First-principles data

a polar Pca2_1 ZrO$_{2}$(001) slab between the (110) faces of two platinum electrodes shorted together (8 cation planes thick, fcc Pt strained to fit the film, abrupt single-domain model, polarization counted from cubic fluorite, polarized from bottom to top, with one O moved from the film's outermost layer into the electrode at the bottom interface, one per 80 Å², neutral cell) was studied in PBEsol with a finer k-mesh on r2SCAN+rVV10 geometries (remark: the same calculation in r2SCAN+rVV10 missed its lab check; the electrode is strained by up to 5.3%; an electrode reconstructed; the defect may be spread over several sites), where its energy cost of moving the O atom from the film into the electrode equals 3.22 eV.
a polar Pca2_1 HfO$_{2}$(001) slab between two NiSi$_{2}$(110) electrodes held at the same potential (8 cation planes thick, fluorite-type NiSi2 strained to fit the film, abrupt single-domain model, polarization counted from cubic fluorite, polarized from bottom to top, with one O moved from the film's outermost layer into the electrode at the top interface, one per 79 Å², neutral cell) was studied in LDA on r2SCAN+rVV10 geometries (remark: the same calculation in r2SCAN+rVV10 missed its lab check; includes a change in the film far from the defect), where its energy cost of moving the O atom from the film into the electrode equals 2.94 eV.